First-principles data

According to PBE+D3(BJ), TaMoS₂Se₂ (#187) (+1.5% uniaxial strain along [1-100]) has an atomic volume of 19.4 Å³ per atom.